Simulation summary

MoPt2 (Cmcm), neutral Mo vacancy, 36-atom cell, Pt-rich; DFT-PBEsol; formation energy 2.0 eV
MgB2S4 (I4/m), V_S⁰, 56-atom cell, chemical potentials of the pure elements; SevenNet-l3i5 (machine-learned potential); formation energy 2.9 eV
Sc4Ru2NiGa (R-3m), neutral Ga vacancy, 32-atom cell, from the pure elements; DFT (LDA) (remark: doubtful: it includes the strain energy of another functional's geometry); formation energy 1.9 eV
Ca3Au8Si3 (P-1), V_Si⁰ (5-fold site), 28-atom cell, chemical potentials of the pure elements; PET-OMat-S (machine-learned potential); formation energy 0.7 eV